Calculations on the gas-phase ligand exchange Ir(acac)(cod) + TiCl4 → Ir(cod)Cl + Ti(acac)Cl3 (acac: acetylacetonate, cod: 1,5-cyclooctadiene) with ωB97M-V//ωB97X-D3(BJ) (remark: not checked against measurements) yield a H(TS) − ΣH(isolated starting reactants) at 298 K for step 1 of 2 on the singlet path of -26.7 kJ/mol.

With harmonic transition-state theory on RPBE//rev-vdW-DF2, we obtain for the reaction Rh(acac)(cod)* → Rh(CH3C(O)CHC(CH2)O)(cod)* + H* on Rh(111) precovered with 10.2 Si per nm² (1.57 nm² cell, acac: acetylacetonate, cod: 1,5-cyclooctadiene) (remark: may be too fast, as any rise to the separated fragments isn't counted) a base-10 logarithm of the reactive sticking coefficient at 300 °C of -5.7.

With ωB97X-D3(BJ), we obtain for the gas-phase protolysis RuCp2 + CH3CH2OH → Ru(CH3CH2O)Cp + CpH a singlet TS entropy relative to isolated reactants (T = 298 K, p = 1 bar) of -147.6 J/(mol K) and a zero-point energy correction to the activation enthalpy from separated reactants (singlet pathway) of -11.9 kJ/mol.

Calculations on the reaction PHC(CH3)3* → PC(CH3)3* + H* (decomposition of an adsorbed fragment; the group's H moves to a surface Ge atom that is three or more bonds from its site, and its P atom bonds to a surface Si atom that is two bonds from its site) at the two atoms of one dimer (Si-PHC(CH3)3 and Si-H) on otherwise clean Si0.5Ge0.5(001)-2×1, strained to the lattice of Si (−2.0%) (2.36 nm² cell) with transition-state theory on rev-vdW-DF2//r²SCAN+rVV10 (remark: r2SCAN+rVV10 missed its lab check on barriers; may be too high, as neighbouring dimers tilt alike at a saddle; one random arrangement of the alloy) yield a log10(k/s⁻¹) at 400 °C of 6.2, a log10(k/s⁻¹) at 600 °C of 7.7, a log10(k/s⁻¹) at 800 °C of 8.7 and a log10(k/s⁻¹) at 1000 °C of 9.4.

With RPBE-D3//r²SCAN+rVV10, we obtain for GaMe3 adsorbed on Si(100)-(2×1), with one Br on each dimer atom (adsorbed without dissociation, 0.85/nm²) (remark: not checked against measurements; at best metastable, as a reacted form is lower in r2SCAN+rVV10) an E$_{ad}$ (negative values indicate attraction to the surface) of -0.37 eV.

Calculations on perovskite-phase KTaO$_3$ with Nb occupying 4 of the Ta sites in 8 formula units (one SQS cell, fully relaxed to zero stress, Cc symmetry, pseudocubic axes with a ≤ b ≤ c, single domain at 0 K, constant strain) with PBEsol (remark: the same calculation in r2SCAN+rVV10 missed its lab check; the cell is polar, so this may be a frozen ferroelectric's response; the soft mode is very sensitive to the pseudopotentials) yield a lowest principal static k-value of 78.2, an intermediate principal value of the static permittivity tensor of 115 and an ε$_{static}$ (largest eigenvalue) of 120.

With binary-encounter-Bethe (BEB) theory on G0W0 levels//ωB97X-D3(BJ), we obtain for gaseous ScF3 (name: scandium trifluoride) (remark: not checked against measurements) a maximum total electron ionization cross section σ$_{max}$ of 6.89 Å² and an electron energy at which the ionization cross section peaks of 112 eV.

With DD-PBE0 on HSE06 geometries, we obtain for a zinc-for-aluminum substitution paired with a nitrogen vacancy defect in w-aluminium nitride (charge +1, spin 1/2, about Cs symmetry, nucleus: Al with 4 N at 1.84 to 1.90 Å, 3.14 Å from the atom with the most spin) (remark: the isotropic part lacks core polarization) an isotropic ²⁷Al HFCC of 8.07 MHz and a ²⁷Al anisotropic hyperfine constant b (A∥ = a + 2b) of 0.37 MHz.

With PBEsol + transition-state theory with r²SCAN vibrations, we obtain for orthorhombic titanium monosilicide (TiSi) (Pnma) (stoichiometric composition) (remark: the same calculation in r2SCAN missed its lab check on diffusion in compounds; leaves out a mechanism that could be faster; a lower path may exist) a log10 D_Ti (cm²/s) at 100 °C, ∥ c, net transport, not tracer of -78.7, a log10 D_Ti (cm²/s) at 300 °C, ∥ c, net transport, not tracer of -50.9 and a log10 D_Ti (cm²/s) at 400 °C, ∥ c, net transport, not tracer of -43.2.

Calculations on an O atom (bonded to 4 Zn; 3.72 Å from the defect) at interstitial H (charge +1; as a hydroxyl; nearest metals Zn at 2.3 Å, Zn at 2.4 Å, Zn at 2.5 Å, Zn at 2.8 Å and In at 3.3 Å) in a-InZnO (In:Zn = 1:3) with r2SCAN (remark: not checked against measurements; a learned potential made the glass; includes a lasting rearrangement of the glass; without the cell's charged background, about 0.2 eV higher per unit of positive charge; with the core hole its sign may differ) yield an initial-state contribution to the O 1s binding energy shift from the average over O atoms in the defect-free film of 0.08 eV and a change in the atom's initial-state O 1s binding energy on introducing the defect of 0.07 eV.

Calculations on the recoil ejection of HfCl3 from the surface of monoclinic HfO$_2$($\bar{1}$11), initially bare, with O replaced by 2 Cl at 5.3 per nm² (HfCl$_3$ with 3 Hf-Cl bonds to the surface given a translational kick straight out along the normal, its Hf starting 1.59 Å under the highest atom, in a 1.31 nm² cell at 0 K) with r²SCAN molecular dynamics (remark: not checked against measurements; may be off, as the trajectory didn't conserve energy well; the threshold for a recoil of one of its atoms alone could be quite different) yield a recoil threshold E$_{th}$, Hf removed as HfCl$_4$ of 1.62 eV.

Calculations on the aqueous cleavage of the Si-Si bond of SiF-Si at a corner of a ten-atom cage cut from silicon and capped with H, as on a (111) face (a cluster model of silicon) by water (helped by H3PO4) (3 further explicit waters, etchant at 1 mol/L, associative path) with ωB97M-V/SMD//B3LYP-D4 (remark: this method missed its lab check) yield a ΔG‡ component at 25 °C from the electronic energy in vacuum of 44.3 kJ/mol, a continuum solvation contribution to ΔG‡ at 25 °C of 11.4 kJ/mol, a zero-point correction to the Gibbs free energy barrier at 25 °C of -7.0 kJ/mol, a thermal contribution to the activation enthalpy (excluding zero-point energy) at 25 °C of -0.6 kJ/mol and a −TΔS contribution to ΔG‡ at 25 °C of 59.0 kJ/mol.